Computed values

Q: What does PBEsol give for HfNbN2 [P-6m2, No. 187]?
A: The DOS within ~0.4 eV of EF is 0.348 states/eV per atom.

Task: estimate the PBE result for the (001) facet of KNaSe [Pnma, No. 62] (film 8.8 angstroms in thickness).
Answer: electron affinity (EA) 1.57 eV